DFT results

We ran MACE-MPA-0 (machine-learned potential) on a neutral Se vacancy (V_Se) (site 2 of 3) in La8P3Se5 in R-3m (supercell size: 32 atoms, reference: pure elements) and found that its E_f is 4.67 eV.
We ran revTPSS on a sheet of β-tellurium(I) iodide (layer count 2) and found that its orientationally averaged effective hole mass (harmonic average) is 1.411 mₑ.
We ran HSE06 on InGa2P3 in C2 and found that its theoretical band gap is 2.14 eV.
When a neutral K interstitial in KLiHgF6 in P312 (27-atom cell) is calculated with MS-PBEl (remark: doubtful: the average over energy may be far from the value at the Fermi level itself, and can even change the other way), the DOS near EF (about ±0.4 eV) is 0.574 states/eV per atom.